In₂GaAs₃ (No. 44), (001) biaxial strain, ε∥ = +2%, ε⊥ = 0 | PBE+D3(BJ) | E(ε) − E(0): 7.935 meV per atom | mean in-plane stress σ∥ (positive = tensile): 2.312 GPa